DFT results

amorphous In-Ga-Zn oxide (In:Ga:Zn = 4:1:1), O atom (bonded to 2 In and 1 Ga; 3.93 Å from the defect) at interstitial H (charge -1; as H on metal; nearest metals Ga at 1.6 Å, In at 2.8 Å, In at 3.1 Å, In at 3.3 Å and Ga at 3.3 Å) | r²SCAN (remark: not checked against measurements; a learned potential made the glass; usually not the lowest form at this charge; without the cell's charged background, about 0.2 eV higher per unit of positive charge; with the core hole its sign may differ) | initial-state O 1s core-level binding energy shift relative to the O average in the defect-free film: -0.37 eV | initial-state O 1s core-level binding energy shift relative to the same atom in the defect-free structure: -0.18 eV
a-InGaO (In:Ga = 3:1), O atom (bonded to 3 In and 1 Ga; 3.10 Å from the defect) at interstitial H (charge -1; as a hydroxyl; nearest metals Ga at 2.3 Å, In at 2.7 Å, In at 2.8 Å, In at 2.9 Å and In at 3.1 Å) | r²SCAN (remark: not checked against measurements; a learned potential made the glass; metals trap two of the electrons, and in HSE06 such forms are almost never as stable as charge +1; includes a lasting rearrangement of the glass; without the cell's charged background, about 0.2 eV higher per unit of positive charge; with the core hole its sign may differ) | initial-state O 1s core-level binding energy shift relative to the O average in the defect-free film: 0.37 eV | initial-state O 1s core-level binding energy shift relative to the same atom in the defect-free structure: 0.00 eV